PBEsol ΔSCF on HSE06 geometries predicts that a C atom (bonded to 1 C at 1.57 Å and 3 Si at 1.92 to 1.94 Å; 1.7 Å from the defect's centre; 5.9 Å into the 4H-SiC from the interface at the C face (000-1) of 4H-SiC) at a Si vacancy (charge +1; spin moment 1 μB; 6.4 Å into the 4H-SiC from the interface at the C face (000-1) of 4H-SiC) in a stack of SiO2 on the polar faces of 4H-SiC (remark: atoms' shifts narrowly missed their lab check; one small model of the interface; the mean of any spin-split line; atoms move off their sites) has a C 1s core-level shift (CLS) referenced to the same atom in the defect-free cell of 1.05 eV. r2SCAN ΔSCF on r2SCAN+rVV10 geometries predicts that a C atom (in C16H41N4Ta; bonded to 3 H and C; one of 9 alike) of reacted Ta(NtBu)(NEt2)3 (turned into C16H41N4Ta (with H2 from the slab, on O)) on amorphous Al2O3 surface with OH at an areal density of 7.2 nm⁻² (coverage 0.45 per nm²) (remark: not checked against measurements; one small patch, and a learned potential made the glass; the surface is metastable, as it has a lower form; other products may be lower) has a core-level C 1s binding-energy shift (relative to C bonded to 3 H and C in gaseous Ta(NtBu)(NEt2)3, a mean over 9 such atoms) of -0.18 eV, an initial-state part of the C 1s shift (relative to C bonded to 3 H and C in gaseous Ta(NtBu)(NEt2)3, a mean over 9 such atoms) of 0.45 eV and a final-state (screening) part of the C 1s shift (relative to C bonded to 3 H and C in gaseous Ta(NtBu)(NEt2)3, a mean over 9 such atoms) of -0.63 eV. r2SCAN ΔSCF on r2SCAN+rVV10 geometries gives a C atom (in C5H7O2; bonded to 3 H and C; one of 2 alike) of reacted acetylacetone (enol) (split into C5H7O2 (on Zr) and H (on O)) on bare monoclinic-phase ZrO2 (001) substrate (coverage 0.93 per nm²) (remark: not checked against measurements; the surface is metastable, as it has a lower form; other products may be lower) a C 1s binding energy shift referenced to gas-phase 2,4-pentanedione (C bonded to 3 H and C), mean over 2 such atoms of -0.25 eV, an initial-state part of the C 1s shift (relative to C bonded to 3 H and C in gaseous Hacac, a mean over 2 such atoms) of 0.94 eV and a final-state (screening) part of the C 1s shift (relative to C bonded to 3 H and C in gaseous Hacac, a mean over 2 such atoms) of -1.19 eV. PBEsol ΔSCF on r2SCAN+rVV10 geometries predicts that a C atom (in C5H8O2; bonded to 3 H and C; one of 2 alike) of reacted acetylacetone (enol) (inserted into a surface Si-Si bond) on Si(100)(2×1) with 0.5 ML NH2 and 0.5 ML H paired on each dimer, with NH2 confined to one side of the row (coverage 0.85 per nm²) (remark: not checked against measurements; other products may be lower) has a C 1s binding energy shift referenced to gas-phase 2,4-pentanedione (C bonded to 3 H and C), mean over 2 such atoms of -1.66 eV.